Calculated properties

| Crystal | Symmetry | System | Theory | Remark | Result |
|---|---|---|---|---|---|
| Sc2Pr2PbO7 | I4/mmm | - | r²SCAN-L | - | electronic density of states near the Fermi level (within about 0.4 eV) 0.660 states/eV per atom; spin polarization around the Fermi energy 99.91 %; max. atomic spin moment ms 1.850 μ_B |
| Zn2Sn4S3Se3 | C2/m | - | SOGGA | - | electronic density of states near the Fermi level (within about 0.4 eV) 0.138 states/eV per atom |
| Ni2PtPdSi4 | P1 | P1 configuration, 67% heteroatomic pairs | LAK | - | electronic density of states near the Fermi level (within about 0.4 eV) 0.293 states/eV per atom |
| ZnPt4Zr2Mg | R3m | R3m configuration, 25% heteroatomic pairs | r²SCAN+SOC | - | electronic density of states near the Fermi level (within about 0.4 eV) 0.470 states/eV per atom |
| ReTa4Te10 | Cm | biaxial ε∥ = -2%, (001) plane | HSE | - | electronic density of states near the Fermi level (within about 0.4 eV) 0.348 states/eV per atom |
| Pd4Fe3Si | I4/mmm | - | AM05 | not the ground state; doubtful | electronic density of states near the Fermi level (within about 0.4 eV) 1.229 states/eV per atom |
| PtNi3La4O10 | P-1 | - | GGA-PBEsol | - | electronic density of states near the Fermi level (within about 0.4 eV) 0.218 states/eV per atom; spin polarization around the Fermi energy -31.70 %; max. atomic spin moment ms 1.264 μ_B |
| SnMnMg | P4/nmm | non-spin-polarized | v2-sregTM | - | electronic density of states near the Fermi level (within about 0.4 eV) 1.202 states/eV per atom |